Ba2RhO4 [I4/mmm] was studied in r2SCAN, where its G-modulus equals 50 GPa and its modulus of elasticity equals 132 GPa.

Ni4Pt5 [C2/m] was studied in r2SCAN, where its G-modulus equals 80 GPa and its modulus of elasticity equals 216 GPa.

CASN [Cc] was studied in r2SCAN, where its G-modulus equals 101 GPa and its modulus of elasticity equals 256 GPa.

U4Zr4P7 [R3m] was studied in r2SCAN, where its G-modulus equals 57 GPa and its modulus of elasticity equals 144 GPa.

Sc2TiC2 [P-3m1] was studied in r2SCAN, where its G-modulus equals 66 GPa and its modulus of elasticity equals 166 GPa.

Within r2SCAN, CoBe4Si [F-43m] is found to have a G-modulus of 146 GPa and a modulus of elasticity of 338 GPa.

Within r²SCAN+rVV10, AgAlSiTe4 [I-4] is found to have a G-modulus of 19 GPa and a modulus of elasticity of 49 GPa.

CaBiZnVO6 [P21] was studied in r2SCAN, where its G-modulus equals 53 GPa and its modulus of elasticity equals 139 GPa.